Formula; Case; Theory; Remark; Thermodynamic threshold (T = 0 K) [eV]
gas-phase dissociative electron attachment e⁻ + SbCl2(NEtMe) → SbCl2 + NEtMe⁻; -; B2GP-PLYP-D3(BJ)//ωB97X-D3(BJ); not checked against measurements; 1.86
gas-phase dissociative ionization e⁻ + GaCl2(iPr-amd) → GaCl2 + iPr-amd⁺ (rearranged) + 2 e⁻; iPr-amd: N,N'-diisopropylacetamidinato; B2GP-PLYP-D3(BJ)//ωB97X-D3(BJ); not checked against measurements; 9.90
gas-phase dissociative ionization e⁻ + SeCl(OtBu) → SeCl⁺ + OtBu + 2 e⁻; -; CCSD(T)//ωB97X-D3(BJ); not checked against measurements; 11.83
the gas-phase ion-pair formation e⁻ + HfCl3(hmds) → HfCl3⁻ + hmds⁺ (rearranged) + e⁻; hmds: bis(trimethylsilyl)amido; r2SCAN-D4//ωB97X-D3(BJ); not checked against measurements; 9.46
gas-phase DEA channel Pt(CO)₂(py) + e⁻ → Pt(CO)₂⁻ + py; py: pyridine; r2SCAN-D4//ωB97X-D3(BJ); not checked against measurements; -0.41
gas-phase dissociative ionization e⁻ + SeCl(SMe) → SeCl + SMe⁺ (rearranged) + 2 e⁻; -; CCSD(T)//ωB97X-D3(BJ); not checked against measurements; 10.29
the gas-phase dissociative electron attachment e⁻ + Mg(NH2)(NEt2) → Mg(NEt2) + NH2⁻; -; CCSD(T)//ωB97X-D3(BJ); not checked against measurements; 2.95
gas-phase dissociative ionization e⁻ + Se(OiPr)2 → Se(OiPr) + OiPr⁺ (rearranged) + 2 e⁻; -; ωB97M-V//ωB97X-D3(BJ); not checked against measurements; 8.01